Ni₂Ca₂Ge (space group C2/c, No. 15)
functional: PBEsol
Debye temperature from elastic constants: 330.7 K

PbGe4 (space group Imm2)
functional: PET-OMAD-S (machine-learned potential)
Debye temperature from elastic constants: 230.3 K

In₂NiCo₅ (space group I4/mmm, No. 139)
functional: SevenNet-0 (machine-learned potential)
Debye temperature from elastic constants: 314.4 K

CuSr₂Ba (space group R-3m, No. 166)
functional: PBEsol
Debye temperature from elastic constants: 110.8 K

MnFe3PdNi5 (space group Pmm2)
functional: SevenNet-l3i5 (machine-learned potential)
Debye temperature from elastic constants: 382.2 K

Sn₂Au₃RuEr₂ (space group P-4m2, No. 115)
functional: PET-OMat-S (machine-learned potential)
Debye temperature from elastic constants: 125.3 K

AlInBaTe₄ (space group P4/nbm, No. 125)
functional: PBEsol
Debye temperature from elastic constants: 155.3 K

MnPtCo2Ni4B8 (space group Cm)
functional: MACE-MPA-0 (machine-learned potential)
Debye temperature from elastic constants: 526.2 K